DFT results

| formula | symmetry | case | method | remark | CBM effective mass [m0] |
|---|---|---|---|---|---|
| rhombohedral Lu$_{8}$O$_{8}$H$_{5}$F$_{3}$ | R3m, no. 160 | - | r²SCAN+rVV10 | - | 2.38 |
| tetragonal Sr$_{2}$CdGe$_{2}$OS$_{6}$ | P$\bar{4}$2$_{1}$m, no. 113 | - | DFT (r2SCAN) | - | 0.28 |
| orthorhombic HgZn$_{2}$Te$_{3}$ | Imm2, no. 44 | - | DFT (r2SCAN) | - | 0.07 |
| orthorhombic CoTeMoO$_{6}$ | P2$_{1}$2$_{1}$2, no. 18 | - | r²SCAN+rVV10 | not the ground state; doubtful | 1.86 |
| monoclinic BaPbHfZrO$_{6}$ | Cm, no. 8 | - | DFT (LDA) | doubtful | 0.44 |
| LuAlHF5 | I4mm | - | DFT (PBEsol) | - | 2.44 |
| KAg2PSe4 | I-42m | - | r²SCAN+rVV10 | - | 0.18 |
| monoclinic Cu$_{2}$HfS$_{2}$Se | C2/m, no. 12 | - | DFT (PBEsol) | - | 0.77 |
| orthorhombic Ca$_{2}$MgSe$_{3}$ | Immm, no. 71 | - | r²SCAN+D3(BJ)-ATM | doubtful | 0.41 |
| monoclinic InRhBr$_{6}$ | C2, no. 5 | 2D sheet, 1 layer thick | HSE06+D3 | - | 2.69 |
| tetragonal K$_{3}$InBr$_{4}$ | I4/mmm, no. 139 | - | r²SCAN-L | - | 0.44 |
| Cu2CrSe4 | P-42m | - | hybrid DFT (HSE06) | doubtful | 3.05 |